First-principles data

W–O bond cleavage in WO₂(OH)-OWO₂OH (a cluster model of WO₃) by OH⁻ in aqueous solution (1 further explicit water, etchant at 1 mol/L, hydrolysis) was studied in ωB97M-V/SMD//B3LYP-D4 (remark: this method missed its lab check; includes the metal's uptake of water; the metal may hold too few waters; with so few waters the separated reactants lie too high, so the etchant seems too reactive; forms with a further bridge, which can be much lower, were left out), where its ΔEel(separated reactants → reactant complex) equals -178.6 kJ/mol, its electronic energy of the W–O bond-breaking TS with respect to the isolated reactants equals -166.5 kJ/mol and its electronic energy of the product complex relative to the isolated reactants equals -168.6 kJ/mol.
Within HSE06 hybrid DFT, a Si dangling bond (backed by three N) with added H near the interface of SiO2 on Si3N4 (2.0 Å into the amorphous Si3N4 from interface 1) (remark: one site in one model; shallow levels aren't counted; a lower structure may be missing) is found to have a thermodynamically stable charge state for all Fermi levels in the gap of amorphous Si₃N₄ of 0.00 e.